Computed values

DFT-PBE predicts that Cl1 F1 Li2 (P4/mmm, No. 123) (uniaxially strained by -1.5% along [100]) has a softest optical mode frequency at q = 0 (negative if unstable) of -259.0 cm^-1, an average high-frequency dielectric constant of 2.546 and a static refractive index n(0) averaged over directions of 1.595.